chlorinated α-Al2O3(0001), with 5.1 terminal Cl and 5.1 bridging OH per nm², N atom (in C9H24HfN3; bonded to 2 C and Hf) of the adsorbed product of the step O-H* + Hf(NEtMe)4 → O-Hf(NEtMe)3* + HNEtMe, coverage 0.73 per nm² by PBEsol ΔSCF on r2SCAN+rVV10 geometries (remark: its lab check passed, but had no case like this; the product may have lower forms) → N 1s binding energy (referenced to the vacuum level of the adsorbate-free surface, calibrated to one measured line) 404.89 eV
gas-phase ligand exchange Ni(allyl)Cp + SiCl$_4$ = NiClCp + SiCl$_3$CH$_2$CHCH$_2$ by ωB97X-D3(BJ) → R_Ni–C (reacting bond in reactant 1) 1.94 angstrom, Mayer bond index for the Ni-C bond that reacts in the first reactant 1.96, Hirshfeld atomic charge on nickel in reactant 1 0.10 e, length of the silicon–chlorine bond that reacts in the second reactant 2.02 angstrom, Mayer bond index for the Si-Cl bond that reacts in the second reactant 1.25, Hirshfeld charge on Si in the second reactant 0.34 e
cubic indium phosphide [F$\bar{4}$3m], Mn on In's site at the P core of the Lomer edge dislocation, Burgers vector 1/2⟨110⟩, line along ⟨110⟩, glide plane (001), core structure: 5/7 ring, one defect per 16.7 Å of line by r2SCAN meta-GGA (remark: the crystal between the cell's cores is strongly sheared) → nearest-neighbor distance of Mn in bulk, q = -1 2.46 angstrom, Löwdin atomic charge on Mn in the bulk (q = -1) 1.09 e, local magnetic moment of Mn in the bulk host, charge state -1 (Hirshfeld partitioning) 4.35 μB
bare α-quartz SiO2(0001), closed by siloxane bridges, reaction N2H4 → NHNH2* + H* (dissociative adsorption), 1.44 nm² cell by r2SCAN+rVV10 (remark: the saddle covers only part of the step; the saddle may be that of another motion; charges from the smooth valence density) → Bader atomic charge on the reacting Si centre at the saddle point 3.21 e, Bader atomic charge on the reacting O centre at the saddle point -1.52 e, Bader atomic charge on the reacting N centre at the saddle point -1.19 e, Bader atomic charge on the reacting H centre at the saddle point 0.69 e
3C-silicon carbide [F$\bar{4}$3m], C$_{\mathrm{Si}}$-Al$_{\mathrm{Si}}$ pair, energetically preferred configuration in each charge state by HSE06 hybrid DFT (remark: not checked against measurements) → lowest diagonal component of the elastic dipole tensor in its principal axes, for charge state -1 and a Fermi level at the valence band edge (positive if it swells the crystal) -10.0 eV, second-largest principal value of the elastic dipole tensor P$_{ij}$ at q = -1 with the Fermi level at the valence band edge (positive sign for expansion) -9.3 eV, P$_1$ in the -1 charge state for E$_F$ = E$_v$ (elastic dipole principal values ordered P$_1$ ≥ P$_2$ ≥ P$_3$, positive for dilatation of the crystal) -7.9 eV
amorphous phase of In-Ga-Zn-O with 3:2:1 cation stoichiometry, Ga atom (bonded to 4 O; 3.26 Å from the defect) at an O vacancy with two H 2.1 and 4.1 Å away (charge +2; as one H on metal and a hydroxyl; the missing O was bonded to 1 In and 2 Ga; the metals nearest to the vacant site are Ga at 2.4 Å, In at 2.5 Å, Ga at 2.6 Å, In at 3.2 Å and In at 3.3 Å) by HSE06 on r2SCAN geometries (remark: such values missed their lab check; a learned potential made the glass) → ⁷¹Ga QCC (C_Q) -16.6 MHz
reaction Si2Cl6* → 2 SiCl3* on Ni-terminated δ-Ni2Si(100) (axes b < a < c) precovered with 22.9 Ni per nm², in-plane cell area 1.05 nm² by optB88-vdW//rev-vdW-DF2 (remark: the same calculation in rev-vdW-DF2 missed its lab check on clean surfaces' barriers; the path may rise further; only an estimate, as no saddle converged; further bonds break past the saddle) → forward barrier E$_a$,fwd, referenced to the adsorbed reactant 0.19 eV, transition-state energy relative to the gas-phase reactant -1.12 eV
cubic scandium trialuminide [Pm$\bar{3}$m], L12 phase, uniaxially strained perpendicular to the (111) planes, in-plane lattice constrained by DFT (PBEsol) (remark: not checked against measurements) → ideal strength under uniaxial strain (first maximum of the true stress) 15.9 GPa, engineering strain corresponding to the ideal tensile strength 21 %
cubic boron arsenide [F$\bar{4}$3m], As$_{\mathrm{B}}$ center, M$_{tot}$ = 0 μ_B at q = +2, M$_{tot}$ = 1 μ_B at q = +1 by r2SCAN meta-GGA (remark: such barriers missed their lab check, and real ones can be far lower) → Marcus electron-capture barrier, q = +2 2.49 eV, classical barrier for hole capture at charge state +1 (configuration-coordinate diagram) 0.54 eV, Marcus barrier height for hole trapping at the defect with charge +1 0.56 eV
short-circuited Mo(110)/Pca2_1-ZrO$_2$(001)/Mo(110) heterostructure, 8 cation planes thick, bcc Mo strained to fit the film, abrupt single-domain model, polarization counted from cubic fluorite, with 1 O removed for each outermost cation at its top interface, at the top electrode by PBEsol on r2SCAN+rVV10 geometries (remark: the same calculation in r2SCAN+rVV10 missed its lab check; includes any change in the interface's bonding) → change in electron Schottky barrier height on polarization reversal (P away from minus toward the electrode) 0.64 eV
amorphous GeO2, one H2 molecule, at one cell's lowest site, centred 2.72 Å from the nearest atom of the undisturbed glass, closest contact H to O 2.52 Å by r2SCAN on r2SCAN+rVV10 geometries (remark: not checked against measurements; a learned potential made the glass) → incorporation energy relative to the isolated gas species (negative if bound) -0.06 eV
monoclinic hafnium oxide, Si$_{\mathrm{Hf}}$-In$_{\mathrm{Hf}}$ pair, charge 0, spin 1/2, about C1 symmetry, nucleus: Hf with 7 O at 2.02 to 2.33 Å, 3.54 Å from the atom with the most spin by r2SCAN on HSE06 geometries (remark: a lower, rearranged state exists) → spin density integrated over the atom's Voronoi cell -0.001 electrons
Ga+La co-substituted rocksalt AlN (cation-site fractions: 4.17% Ga, 4.17% La), fully relaxed, single Al$_{44}$Ga$_2$La$_2$N$_{48}$ SQS by r2SCAN+rVV10 (remark: this method missed its lab check) → E − E$_{wz}$ 440.5 meV per formula unit
the reaction NH3* → NH2* + H* on Ru(10-15) precovered with 1.2 chd per nm², 1.69 nm² cell, chd: 1,3-cyclohexadiene by r2SCAN+rVV10//rev-vdW-DF2 (remark: not checked against measurements) → energy of reaction with all species adsorbed separately -0.77 eV
MgO(100) (clean surface), Mo atom (bonded to 6 C) of intact adsorbed Mo(CO)6, coverage 0.71 × 10¹⁴ cm⁻² by PBEsol ΔSCF on r2SCAN+rVV10 geometries (remark: not checked against measurements; a bond of the surface opens; less sure for a transition metal in a compound) → Mo 3d5/2 BE shift from Mo bonded to 6 C in gaseous hexacarbonylmolybdenum -2.16 eV
amorphous phase of In-Ga-Zn-O with 10:1:1 cation stoichiometry, O atom (bonded to 2 In and 1 Zn; 3.46 Å from the defect) at an O vacancy holding two H (charge 0; as two H on metals; the missing O was bonded to 2 In and 1 Ga; nearest metals In at 1.8 Å, In at 2.1 Å, Ga at 2.9 Å, In at 3.2 Å and In at 3.5 Å) by r2SCAN meta-GGA (remark: such values missed their lab check; a learned potential made the glass) → ¹⁷O quadrupole coupling C_Q (eQV_zz/h) 4.22 MHz, electric field gradient asymmetry parameter 0.14
interstitial H in amorphous In-Ga-Zn oxide (In:Ga:Zn = 1:1:2), mean over samples by HSE06 (relaxed in HSE06) + transition-state theory with r2SCAN prefactors (remark: a learned potential made the glass; the activation energy is too high, to judge by measurements) → lg(D / cm² s⁻¹) at 100 °C for q = +1 -17.3, lg(D / cm² s⁻¹) at 200 °C for q = +1 -14.0
amorphous GeSe2, reaction Ge-Se + NH3 → Ge-NH2 + H-Se of one molecule with one Ge-Se bond, at one 2.38 Å bond picked as typical, with the attacked Ge bonded to 4 Se, and the leaving Se to 2 Ge at an angle of 80° to the bond by r2SCAN+rVV10 (remark: this method missed its lab check on reaction energies; a learned potential made the glass) → ΔG$_{rxn}$ (25 °C, each gas at 1 bar) 1.21 eV, ΔG$_{rxn}$ (400 °C, each gas at 1 bar) 1.78 eV, ΔG$_{rxn}$ (900 °C, each gas at 1 bar) 2.47 eV
interstitial H in amorphous In2O3, 180-atom sample no. 6, Fermi level at the conduction band minimum, against ½H2 by HISS (remark: a learned potential made the glass; the activation energy is too high, to judge by measurements) → sum of the lowest formation energy and the long-range migration barrier, charge +1 0.12 eV
gaseous ZrCl3(NiPr2), name: trichloro(diisopropylamido)zirconium by ωB97X-D3(BJ) → Zr partial atomic charge (Hirshfeld) 0.60 e, lowest Hirshfeld partial charge on any Cl atom -0.22 e, most positive chlorine Hirshfeld atomic charge -0.19 e, ligand charge (Hirshfeld), diisopropylamido 0.03 e
decomposition Si$_2$H$_6$* → SiH$_3$SiH$_2$* + H* over MnP-structured RhSi (011), Si termination, axes b < a < c by harmonic transition-state theory on RPBE//rev-vdW-DF2 (remark: further bonds break past the saddle) → log10(k$_1$/s⁻¹), forward step, T = 200 °C 12.8, log10(k$_1$/s⁻¹), forward step, T = 300 °C 12.8, log10(k$_1$/s⁻¹), forward step, T = 400 °C 12.9, log10 of the reactive uptake coefficient per gas-surface collision at T = 300 °C -5.2
amorphous InGaO_x (In/Ga = 1/5), O atom (neighbours Ga at 1.86 Å (which has 4 O), Ga at 1.86 Å (4 O), In at 2.13 Å (5 O)), quenched sample no. 3, free of defects, convolved with a 1 eV broadening function, energies calibrated on the observed peak of ZnO by r2SCAN with half a core hole (remark: such values missed their lab check; a learned potential made the glass) → oxygen K-edge XAS onset (0.25 Mb cross-section threshold) 532.69 eV, center of gravity of the O K-edge absorption from 528 to 548 eV 538.94 eV, X-ray absorption peak energy E$_p$ (O K edge, 1st of 2 peaks) 536.9 eV, O K-edge photoabsorption peak location (no. 2 of 2) 539.8 eV
one Sr atom on free-standing monolayer 1T-HfSe2 with one Se vacancy in the upper face by RPBE on r2SCAN+rVV10 geometries (remark: not checked against measurements; may not be converged; assumes that the spin changes freely) → through-layer migration barrier for an atom landing on the upper face, relative to its landing site 3.16 eV, activation energy for passing through the sheet from below, starting from the landing site 2.82 eV
acac* + N$_2$H$_4$* → Hacac* + NH$_2$NH* on Ir(100), Hacac: acetylacetone (enol), acac: acetylacetonate by RPBE//rev-vdW-DF2 (remark: not checked against measurements) → energy of reaction with all species adsorbed separately -0.09 eV
wurtzite AlN [P63mc], Zn on Al's site next to Zr on Al's site, charge -1, spin 1/2, about Cs symmetry, nucleus: Al with 4 N at 1.87 to 1.88 Å, 2.95 Å from the atom with the most spin, mean of 2 alike by r2SCAN on HSE06 geometries → ²⁷Al C$_Q$ 2.56 MHz, spin density integrated over the atom's Voronoi cell 0.018 electrons
diffusive transport of titanium along the Σ3[1$\bar{1}$0](111) symmetric tilt GB in copper (fcc) by RPBE (remark: the same calculation in r2SCAN missed its lab check) → energy penalty for substitutional occupancy by Ti relative to its most stable state there 0.00 eV, energy of substitutional Ti paired with an Cu-site vacancy, relative to the lowest-energy Ti state there 0.95 eV
Si(100)-(2×1), with one NH2 and one H on each dimer, and every NH2 on the same side of the row, C atom (in C5H2F6O2; bonded to 2 C and O) of reacted hexafluoroacetylacetone (enol) (inserted into a surface Si-Si bond), coverage 0.85 per nm² by PBEsol ΔSCF on r2SCAN+rVV10 geometries (remark: its lab check passed, but had no case like this; other products may be lower; less sure, as electrons probably drifted into a level that the hole pulls down) → C 1s binding energy (referenced to the vacuum level of the adsorbate-free surface, calibrated to one measured line) 291.06 eV
amorphous InGaO_x (In/Ga = 3/1), In atom (with a share of the trapped electrons; neighbours O at 2.14, 2.16, 2.33 and 2.48 Å; nearest metal In at 2.90 Å; 4.56 Å from the defect) at interstitial H (charge -1; as a hydroxyl; nearest metals Ga at 2.4 Å, In at 2.4 Å, In at 2.5 Å, In at 2.7 Å and In at 3.5 Å) by HSE06 on r2SCAN geometries (remark: such values missed their lab check, which had only other elements; a learned potential made the glass; metals trap two of the electrons, and in HSE06 such forms are almost never as stable as charge +1; includes a lasting rearrangement of the glass) → ¹¹⁵In NQCC (C_Q) -439 MHz, electric field gradient asymmetry parameter 0.23
gaseous NbCl4(OiPr), name: tetrachloro(isopropoxo)niobium by ωB97M-V without VV10//ωB97X-D3(BJ) (remark: not checked against measurements) → α$_{iso}$ (static, electronic) 22.1 Å3
bare wurtzite ZnO(10$\bar{1}$0), ordered monolayer of the amine C18H39N (R-NH2 → RNH2*, R = octadecyl), 3.98 × 10¹⁴ molecules/cm², 2 per cell by rev-vdW-DF2 (remark: this kind of calculation missed its lab check; such tilts were far too large) → average angle between the molecular tails and the surface normal 47 degrees
Si$_{0.5}$Ge$_{0.5}$(100)-(2×1) with the dangling bond of every dimer atom saturated by one Cl, O atom (bonded to 2 Si of the surface) of reacted N2O (split into N2 (with no bond to the surface) and O (on Si)), coverage 0.82 × 10¹⁴ cm⁻² by r2SCAN+rVV10 (remark: one random arrangement of the alloy; other products may be lower) → shortest O–Si_surf bond distance 1.63 angstrom, maximum O–Si bond distance to the substrate 1.65 angstrom, height above the topmost non-hydrogen atom of the adsorbate-free surface -2.2 angstrom
fluorinated anatase TiO$_2$(001) with 4.7 terminal F per nm², after replacement of 3.1 O per nm² by 2 F each, surface area of 1.28 nm² per cell by r2SCAN+rVV10 (remark: a rebuilt layer, which a real surface needn't reach; from a provisional projection) → mean ICOHP of the intact Ti–O back bonds before modification, for surface Ti bonded to 1 F of the added atoms -4.30 eV, final-state average ICOHP of the unbroken back bonds to O of surface Ti atoms having 1 added F neighbors -4.40 eV